[r2SCAN] HoAu in Cmcm: real part ε_1 of the complex permittivity for 633 nm light = -11, Im(ε) at 633 nm = 15